Computed values

## dibarium nitride [No. 129], in the Ba$_2$O lattice
optPBE-vdW results
lowest zone-center optical phonon frequency (negative if imaginary): 34.78 1/cm

## Cd$_3$ZnS$_2$Te$_2$ [No. 25]
Stillinger-Weber (force field) results
lowest zone-center optical phonon frequency (negative if imaginary): 58.22 1/cm

## Rb2ZnI3Cl [Immm]
DFT-LDA results
lowest zone-center optical phonon frequency (negative if imaginary): 29.40 1/cm

## ZrTi$_2$InC [No. 123]
PET-OMat-S (machine-learned potential) results
lowest zone-center optical phonon frequency (negative if imaginary): 123.2 1/cm

## NaLiAgBi [No. 216], in the NaLiAgSb lattice
DFT (PBEsol) results
lowest zone-center optical phonon frequency (negative if imaginary): 97.90 1/cm

## YBS$_3$ [No. 12], (001) biaxial strain, ε = +2.25%
DFT (PBEsol) results
lowest zone-center optical phonon frequency (negative if imaginary): 107.2 1/cm

## In$_6$AlN$_7$ [No. 160]
r2SCAN meta-GGA results
lowest zone-center optical phonon frequency (negative if imaginary): 41.89 1/cm
average lattice thermal conductivity at 300 K: 47.45 W/m-K
lattice thermal conductivity perpendicular to the c axis at 300 K: 53.87 W/m-K
lattice thermal conductivity parallel to c (300 K): 34.60 W/m-K
average lattice thermal conductivity of the isotopically pure crystal at 300 K: 47.78 W/m-K

## Sc2InN3 [P-3m1]
DFT (PBEsol) results
lowest zone-center optical phonon frequency (negative if imaginary): 119.8 1/cm
average lattice thermal conductivity at 300 K: 12.41 W/m-K
lattice thermal conductivity perpendicular to the c axis at 300 K: 13.88 W/m-K
lattice thermal conductivity parallel to c (300 K): 9.474 W/m-K
average lattice thermal conductivity of the isotopically pure crystal at 300 K: 12.42 W/m-K